rev-vdW-DF2//r2SCAN+rVV10 gives a neutral Sb atom on Si's site in 2×1-reconstructed, hydrogen-passivated silicon (001) surface under −1.5% epitaxial strain (2.29 nm² cell) (remark: r2SCAN+rVV10 missed its lab check; a state is metallic, and so sensitive to the k-mesh) a segregation energy from the ninth atomic layer to the top atomic layer (negative if favourable) of 0.30 eV, a segregation energy from the ninth atomic layer to the second atomic layer (negative if favourable) of -0.02 eV, a segregation energy from the ninth atomic layer to the third atomic layer (between the dimer rows) (negative if favourable) of -0.02 eV, a segregation energy from the ninth atomic layer to the third atomic layer (under a dimer row) (negative if favourable) of 0.07 eV, a segregation energy from the ninth atomic layer to the fourth atomic layer (between the dimer rows) (negative if favourable) of -0.07 eV and a segregation energy from the ninth atomic layer to the fourth atomic layer (under a dimer row) (negative if favourable) of 0.12 eV.

RPBE//r2SCAN+rVV10 predicts that a neutral Bi atom on Si's site in (001)-oriented silicon with a chemisorbed hydrogen adlayer (2×1 reconstruction) (2.36 nm² cell) (remark: r2SCAN+rVV10 missed its lab check; the dopant has lost some of that site's bonds) has a segregation energy from the ninth atomic layer to the top atomic layer (negative if favourable) of -0.27 eV.

r2SCAN+rVV10 predicts that a neutral Si atom on Ge's site in Ge(001) surface with a 2×1 surface unit cell and H termination (1.28 nm² cell) (remark: this method missed its lab check) has a segregation energy from layer 9 to the surface layer, negative if favorable of -0.13 eV, a second-layer (first subsurface layer) segregation energy, referenced to the ninth layer, negative if favourable of 0.00 eV, a segregation energy to the 3rd atomic layer from the 9th, between the dimer rows (negative = energetically favored) of 0.03 eV, a segregation energy from layer 9 to layer 3 (beneath a dimer row), negative if favorable of -0.03 eV, a segregation energy to the 4th atomic layer from the 9th, between the dimer rows (negative = energetically favored) of 0.04 eV and an E(layer 4, under a dimer row) − E(layer 9) of -0.04 eV.

r2SCAN+rVV10 predicts that a neutral Te atom on Si's site in Si(001) surface with a 2×1 surface unit cell and Cl termination (2.36 nm² cell) (remark: this method missed its lab check; includes a rearrangement of the surface) has a segregation energy from layer 9 to the surface layer, negative if favorable of -1.36 eV and a segregation energy from layer 9 to layer 3 (beneath a dimer row), negative if favorable of -0.18 eV.